Computed values

| Compound | Space group | Theory | Result |
|---|---|---|---|
| rhombohedral InSbSe$_2$ | R-3m | r2SCAN+rVV10 | averaged In self-IFC 34 N/m; averaged Sb self-IFC 53 N/m; averaged Se self-IFC 50 N/m |
| Ba4LaMn3O12 | R-3m | r2SCAN+U | averaged Ba self-IFC 71 N/m; averaged La self-IFC 182 N/m; averaged Mn self-IFC 394 N/m; averaged O self-IFC 150 N/m |
| monoclinic Mn$_2$PdO$_6$ | C2/m | r2SCAN+U+rVV10 | averaged Mn self-IFC 438 N/m; averaged Pd self-IFC 635 N/m; averaged O self-IFC 249 N/m |
| triclinic SrPS$_4$ | P-1 | r2SCAN+rVV10 | averaged Sr self-IFC 59 N/m; averaged P self-IFC 385 N/m; averaged S self-IFC 151 N/m |
| ilmenite-type manganese metastannate | - | r2SCAN+U | averaged Mn self-IFC 126 N/m; averaged Sn self-IFC 421 N/m; averaged O self-IFC 196 N/m |
| monoclinic Sr$_2$Ag(BO$_3$)$_2$ | C2/m | DFT (r2SCAN) | averaged Ag self-IFC 216 N/m; averaged Sr self-IFC 102 N/m; averaged B self-IFC 596 N/m; averaged O self-IFC 286 N/m |
| orthorhombic nickel germanide | - | DFT (r2SCAN) | averaged Ni self-IFC 138 N/m; averaged Ge self-IFC 153 N/m |
| triclinic CaPdVO$_5$ | P-1 | DFT (r2SCAN) | averaged Ca self-IFC 93 N/m; averaged Pd self-IFC 368 N/m; averaged V self-IFC 750 N/m; averaged O self-IFC 224 N/m |
| hexagonal Pr$_3$UO$_6$Cl$_3$ | P6$_3$/m | DFT (r2SCAN) | averaged Pr self-IFC 151 N/m; averaged U self-IFC 565 N/m; averaged O self-IFC 166 N/m; averaged Cl self-IFC 63 N/m |
| trigonal SrCa$_2$N$_2$ | P-3m1 | DFT (r2SCAN) | averaged Sr self-IFC 77 N/m; averaged Ca self-IFC 131 N/m; averaged N self-IFC 99 N/m |
| MgNiFe4O8 | C2/m | r2SCAN+U | averaged Mg self-IFC 189 N/m; averaged Ni self-IFC 218 N/m; averaged Fe self-IFC 276 N/m; averaged O self-IFC 207 N/m |
| ZnP2 | Pna21 | DFT (r2SCAN) | averaged Zn self-IFC 117 N/m; averaged P self-IFC 214 N/m |